Cd3HgS4 (P-4m2) by DFT (PBEsol) => elastic Debye temperature 201.9 K